First-principles data

r²SCAN gives a Ga atom (bonded to 4 O; 3.33 Å from the defect) at interstitial H (charge -1; as a hydroxyl; nearest metals Ga at 2.4 Å, Zn at 2.7 Å, In at 2.7 Å, In at 2.9 Å and Ga at 2.9 Å) in InGaZnO₄ in a low-density amorphous state at 4.75 g/cm³ (remark: not checked against measurements; a learned potential made the glass; it may ionize in a larger cell; metals trap two of the electrons, and in HSE06 such forms are almost never as stable as charge +1; without the cell's charged background, about 0.2 eV higher per unit of positive charge; with the core hole its sign may differ) an initial-state Ga 1s binding-energy shift (relative to its element's mean in the defect-free film) of -0.07 eV and an initial-state Ga 1s binding-energy shift (relative to the same atom without the defect) of -0.04 eV.